According to HISS, a Lu-for-Nb substitution (LuNb) in β-Nb2C (substituted fraction x = 1/18) has a near-Fermi-level density of states (DOS, window half-width ≈ 0.4 eV) of 0.371 states/eV per atom.
According to GAM, a neutral Ta vacancy (VTa) (site 2 of 2) in PtTa (space group No. 51) (24-atom supercell) has a near-Fermi-level density of states (DOS, window half-width ≈ 0.4 eV) of 0.666 states/eV per atom.
At the DFT (PBEsol) level, an As-for-Si substitution (AsSi) (next to 2 Nb, 4 Pd and 3 Ti) in Pd2NbTiSi2 (space group No. 31) (with 12.5% arsenic) (remark: doubtful: the average over energy may be far from the value at the Fermi level itself, and can even change the other way) shows a near-Fermi-level density of states (DOS, window half-width ≈ 0.4 eV) of 0.583 states/eV per atom.
At the HSE06+D3(BJ) level, a neutral Cl vacancy (VCl) (site 2 of 3) in Ru2Cl5I (space group No. 38) (32-atom supercell) shows a near-Fermi-level density of states (DOS, window half-width ≈ 0.4 eV) of 0.303 states/eV per atom.
At the DFT (r2SCAN) level, Au6SrBa3 (space group No. 38) shows a near-Fermi-level density of states (DOS, window half-width ≈ 0.4 eV) of 0.458 states/eV per atom and a mixing enthalpy with respect to Cmcm Ba2Au3 and Cmcm Sr2Au3 of 18.98 meV per atom.
At the DFT (r2SCAN) level, a neutral Zr vacancy (VZr) (site 4 of 4) in NbZr4CN4 (space group No. 160) (30-atom supercell) shows a near-Fermi-level density of states (DOS, window half-width ≈ 0.4 eV) of 0.255 states/eV per atom.
According to hybrid DFT (HSE06), Y2TeSe (space group No. 160) (remark: doubtful: the average over energy may be far from the value at the Fermi level itself, and can even change the other way) has a near-Fermi-level density of states (DOS, window half-width ≈ 0.4 eV) of 0.287 states/eV per atom.
At the DFT (PBEsol) level, a neutral Y-on-Au antisite defect (YAu) in Ag3AuY4 (space group No. 123) (32-atom supercell) shows a near-Fermi-level density of states (DOS, window half-width ≈ 0.4 eV) of 0.965 states/eV per atom.
According to DFT (r2SCAN), Mo substituting for Ge in Ni2Ge (space group P63/mmc) (16.7% Mo) has a near-Fermi-level density of states (DOS, window half-width ≈ 0.4 eV) of 0.608 states/eV per atom.
According to DFT (PBEsol), a neutral Al-on-Mn antisite defect (AlMn) (site 2 of 2) in Al5CuMn4 (space group No. 123) (40-atom supercell) has a near-Fermi-level density of states (DOS, window half-width ≈ 0.4 eV) of 0.552 states/eV per atom, a degree of spin polarisation around EF of -32.62 %, a total magnetic moment per cell of 31.47 μB and a highest spin magnetic moment among all atomic sites of 2.227 μB.
According to r2SCAN+SOC, Au4Mg4Ba3 (space group No. 71) has a near-Fermi-level density of states (DOS, window half-width ≈ 0.4 eV) of 0.519 states/eV per atom.
According to BEEF-vdW, a neutral N interstitial in Hf2GeSb (space group R3m) (28-atom cell) has a near-Fermi-level density of states (DOS, window half-width ≈ 0.4 eV) of 0.461 states/eV per atom.